First-principles data

| Formula | System | Method | Remark | Percolation threshold energy for long-range hopping above the most stable site, charge state +1 [eV] |
|---|---|---|---|---|
| interstitial H in loosely packed, low-density amorphous InGaZnO4 (5.24 g/cm³) | model 7 (168 atoms/cell) | HSE06 hybrid DFT | a learned potential made the glass; the activation energy is too high, to judge by measurements | 1.42 |